Calculations on Sr2Ir3Sn (space group R-3m) with DFT (r2SCAN) yield a DOS at E_F with SOC of 0.92 per eV per atom.
Calculations on Sc₂CuAgSn₂ (space group P3m1) with DFT (r2SCAN) yield an average net Bader charge per Sc atom of 1.53 e, an average net Bader charge per Cu atom of -0.62 e, an average net Bader charge per Ag atom of -0.90 e and an average net Bader charge per Sn atom of -0.77 e.